| crystal | symmetry | case | method | remark | result |
|---|---|---|---|---|---|
| triclinic ordered Sn₀.₅Ge₀.₁₂₅Si₀.₃₇₅ | P1, no. 1 | - | vdW-DF-cx | - | density of states within about 0.4 eV of the Fermi energy 0.098 states/eV per atom |
| Ca3Pd2Au7 | C2/m | Sr substituting for Ca (20-fold site), 1 in 9 | HSEsol | - | density of states within about 0.4 eV of the Fermi energy 0.298 states/eV per atom |
| tetragonal CoTe | P4/nmm, no. 129 | Fe substituting for Co, 1 of 16 replaced | rVV10 | - | density of states within about 0.4 eV of the Fermi energy 1.015 states/eV per atom; spin polarisation of the electronic states near the Fermi level 1.08 %; net spin magnetisation per cell 1.591 μB; largest local spin magnetic moment μ_spin 2.028 μB |
| D024 Pd₃Ti | P6₃/mmc, no. 194 | Pb substituting for Ti (site 2 of 2), 1 of 12 replaced | r2SCAN | - | density of states within about 0.4 eV of the Fermi energy 0.383 states/eV per atom |
| InGa3NAs3 | Pm | neutral As vacancy (next to 2 Ga and 2 In), 32-atom cell | r2SCAN | - | density of states within about 0.4 eV of the Fermi energy 0.124 states/eV per atom |
| delta-Sb₂Te | - | Ag substituting for Sb (site 3 of 3), 16.7% Ag-doped | r2SCAN+rVV10 | - | density of states within about 0.4 eV of the Fermi energy 0.480 states/eV per atom |
| tetragonal In₃S₄ | I4₁/amd, no. 141 | Fe substituting for In (4-fold site), 1 of 12 replaced | r2SCAN+rVV10 | - | density of states within about 0.4 eV of the Fermi energy 0.267 states/eV per atom; spin polarisation of the electronic states near the Fermi level -22.42 %; net spin magnetisation per cell 2.86 μB; largest local spin magnetic moment μ_spin 2.994 μB |
| rhombohedral ordered Y₂AgIn₀.₅Ga₀.₅ | R3̄m, no. 166 | neutral Ga-on-Y antisite (14-fold site), 32 atoms per supercell | r2SCAN+SOC | - | density of states within about 0.4 eV of the Fermi energy 0.600 states/eV per atom |
| PdTe4 | Pmna | - | rMS-RPBEl | - | density of states within about 0.4 eV of the Fermi energy 0.486 states/eV per atom |
| orthorhombic Al₄NiPt₃Sr₂ | C222, no. 21 | La substituting for Sr, 1 of 6 replaced | BEEF-vdW | - | density of states within about 0.4 eV of the Fermi energy 0.566 states/eV per atom |
| orthorhombic BiPd₁₄Pt | Amm2, no. 38 | - | LDA | - | density of states within about 0.4 eV of the Fermi energy 1.533 states/eV per atom |
| monoclinic Sc₄SbTeSe₂ | P2/m, no. 10 | - | r2SCAN | - | density of states within about 0.4 eV of the Fermi energy 0.532 states/eV per atom; Voigt–Reuss–Hill shear modulus 44.33 GPa; modulus of elasticity (Hill average) 111.4 GPa; Poisson's ratio from the Hill-averaged bulk and shear moduli 0.257; polycrystalline longitudinal sound velocity 5.034 km/s; v_t (polycrystal) 2.880 km/s |
| trigonal Sn₂AsTe | P3̄m1, no. 164 | - | PBEsol | - | density of states within about 0.4 eV of the Fermi energy 0.451 states/eV per atom |
| rhombohedral AgAu₂PdCa₄ | R3̄m, no. 166 | - | LDA | - | density of states within about 0.4 eV of the Fermi energy 0.546 states/eV per atom |
| MgPd2Ag | P4/mmm | - | HSE06 | doubtful: the average over energy may be far from the value at the Fermi level itself, and can even change the other way | density of states within about 0.4 eV of the Fermi energy 0.222 states/eV per atom |
| D019 InTi₃ | - | - | r2SCAN | - | density of states within about 0.4 eV of the Fermi energy 1.125 states/eV per atom |